Computed values

Within r2SCAN meta-GGA, La$_{3}$CoCu intermetallic (space group No. 2) is found to have an elastic constant (C45) of -0.2 GPa, an elastic constant (C46) of -0.9 GPa and an elastic constant (C56) of 2.9 GPa.

Sc$_{3}$ZrSi$_{8}$ (scandium zirconium silicide) (space group No. 25) was studied in r2SCAN meta-GGA, where its interband ε2 (0.5 eV) equals 50, its interband ε2 (0.75 eV) equals 34, its interband ε2 (1 eV) equals 26, its interband ε2 (1.25 eV) equals 24, its interband ε2 (1.5 eV) equals 23 and its interband ε2 (2 eV) equals 23.

CsGaCl$_{3}$ (cesium gallium chloride) (space group No. 2) was studied in HSE06 hybrid DFT, where its theoretical band gap equals 5.03 eV.

Within r2SCAN meta-GGA, Sc$_{4}$SbS$_{2}$ (space group No. 63) is found to have a quadrupole coupling size (S) of 2.80 MHz and a highest NQR line (S) of 1.60 MHz.

Within r2SCAN meta-GGA, AgMnSe$_{2}$ (silver manganese selenide) (space group No. 164) is found to have an interband ε2 (0.5 eV) of 59, an interband ε2 (0.75 eV) of 35, an interband ε2 (1 eV) of 11, an interband ε2 (1.25 eV) of 7.7, an interband ε2 (1.5 eV) of 4.7 and an interband ε2 (2 eV) of 4.0.

USn2S5 (space group C2/c) was studied in r²SCAN+rVV10, where its mean Bader basin volume (U) equals 17.9 Å³, its mean Bader basin volume (Sn) equals 21.3 Å³ and its mean Bader basin volume (S) equals 29.4 Å³.

TlC$_{6}$OF$_{5}$ (space group No. 2) was studied in r²SCAN+rVV10, where its elastic constant (C44) equals 9.3 GPa, its elastic constant (C55) equals 9.4 GPa, its elastic constant (C66) equals 8.5 GPa, its elastic constant (C14) equals 2.0 GPa, its elastic constant (C15) equals 0.6 GPa and its elastic constant (C16) equals 1.6 GPa.

Within r2SCAN meta-GGA, Cm$_{6}$ReO$_{12}$ (space group No. 148) is found to have a hole mass (in the ab plane) of 48 m_e.

Mn3Al2Ge (space group Cmmm) was studied in r2SCAN meta-GGA, where its states at the Fermi level equals 0.42 per eV per atom.

Within r2SCAN meta-GGA, CrMnGaC (space group P63mc) is found to have a reflectance (450 nm) of 49 %, a reflectance (550 nm) of 48 %, a reflectance (633 nm) of 55 % and a reflectance (650 nm) of 54 %.

In$_{2}$HfF$_{6}$ (indium hafnium fluoride) (space group No. 164) was studied in r2SCAN meta-GGA, where its mean Bader basin volume (In) equals 31.5 Å³, its mean Bader basin volume (Hf) equals 9.8 Å³ and its mean Bader basin volume (F) equals 17.3 Å³.

Within r2SCAN meta-GGA, lithium calcium borate (space group No. 61) is found to have a quadrupole coupling size (Ca) of 1.23 MHz, a highest NQR line (Ca) of 0.257 MHz, a field gradient Vzz (B) of 2.71 ×10²¹ V/m², a field gradient's asymmetry (B) of 0.04, a quadrupole coupling size (B) of 2.66 MHz and a highest NQR line (B) of 1.33 MHz.

Within r2SCAN meta-GGA, ZrPdZn$_{11}$ intermetallic (space group No. 12) is found to have an electrons per atom (filled shells, Zr 4d) of 3.8, a band centre from the Fermi level (filled shells, Zr 4d) of -1.75 eV, an electrons per atom (filled shells, Pd 4d) of 9.6, a band centre from the Fermi level (filled shells, Pd 4d) of -3.64 eV, an electrons per atom (filled shells, Zn 3d) of 10 and a band centre from the Fermi level (filled shells, Zn 3d) of -7.70 eV.

Ca$_{4}$Au$_{3}$In intermetallic (space group No. 25) was studied in r2SCAN meta-GGA, where its unscreened plasma energy of free electrons equals 3.80 eV, its least unscreened plasma energy over polarisations equals 2.80 eV, its lowest plasmon equals 8.34 eV, its plasmonic quality −ε1/ε2 at 633 nm equals 1.1, its sunlight absorbed by an opaque piece equals 35 % and its daylight through a 10 nm film equals 50 %.

Within r2SCAN meta-GGA, ScNi$_{15}$Al$_{4}$ intermetallic (space group No. 123) is found to have a resistivity times mean free path along worst axis of 26.1 ×10⁻¹⁶ Ω m² and a spin polarisation of current of 1 %.

Within r²SCAN+rVV10, lutetium oxide iodide (space group No. 129) is found to have an energy of formation of -2.95 eV per atom.